When Ca3AuGa3 (C2/m) is calculated with r²SCAN, the optical reflectivity R at 450 nm is 48 %, the optical reflectivity R at 550 nm is 53 %, the optical reflectivity R at 633 nm is 57 % and the optical reflectivity R at 650 nm is 57 %. We ran r²SCAN on Sr2PdAuAs2 (P-6m2) and found that its optical reflectivity R at 450 nm is 41 %, its optical reflectivity R at 550 nm is 40 %, its optical reflectivity R at 633 nm is 30 % and its optical reflectivity R at 650 nm is 28 %. We ran r²SCAN on SrMgAl2 (Cmcm) and found that its optical reflectivity R at 450 nm is 63 %, its optical reflectivity R at 550 nm is 59 %, its optical reflectivity R at 633 nm is 61 % and its optical reflectivity R at 650 nm is 62 %. We ran r²SCAN+rVV10 on La2SbSe5 (Pbam) and found that its optical reflectivity R at 450 nm is 35 %, its optical reflectivity R at 550 nm is 40 %, its optical reflectivity R at 633 nm is 38 % and its optical reflectivity R at 650 nm is 37 %. When SrRu2Al9 (P6/mmm) is calculated with r²SCAN, the optical reflectivity R at 450 nm is 56 %, the optical reflectivity R at 550 nm is 52 %, the optical reflectivity R at 633 nm is 46 % and the optical reflectivity R at 650 nm is 44 %. When Zr2Ni3Si (R-3m) is calculated with r²SCAN, the optical reflectivity R at 450 nm is 53 %, the optical reflectivity R at 550 nm is 52 %, the optical reflectivity R at 633 nm is 59 % and the optical reflectivity R at 650 nm is 60 %. We ran r²SCAN on Sc3WRu4 (R-3m) and found that its optical reflectivity R at 450 nm is 54 %, its optical reflectivity R at 550 nm is 56 %, its optical reflectivity R at 633 nm is 57 % and its optical reflectivity R at 650 nm is 57 %. We ran r²SCAN on Mg6Au5Sn (Immm) and found that its optical reflectivity R at 450 nm is 87 %, its optical reflectivity R at 550 nm is 88 %, its optical reflectivity R at 633 nm is 88 % and its optical reflectivity R at 650 nm is 88 %. When Y8P3NSe3 (R-3m) is calculated with r²SCAN, the optical reflectivity R at 450 nm is 28 %, the optical reflectivity R at 550 nm is 20 %, the optical reflectivity R at 633 nm is 26 % and the optical reflectivity R at 650 nm is 28 %. We ran r²SCAN on SrCuZn2Ga (Imm2) and found that its optical reflectivity R at 450 nm is 70 %, its optical reflectivity R at 550 nm is 77 %, its optical reflectivity R at 633 nm is 71 % and its optical reflectivity R at 650 nm is 70 %. When YCuAuSi2 (I-4m2) is calculated with r²SCAN, the optical reflectivity R at 450 nm is 47 %, the optical reflectivity R at 550 nm is 45 %, the optical reflectivity R at 633 nm is 50 % and the optical reflectivity R at 650 nm is 51 %. We ran r²SCAN on Au3Zn2Sn2 (C2/m) and found that its optical reflectivity R at 450 nm is 69 %, its optical reflectivity R at 550 nm is 69 %, its optical reflectivity R at 633 nm is 73 % and its optical reflectivity R at 650 nm is 75 %.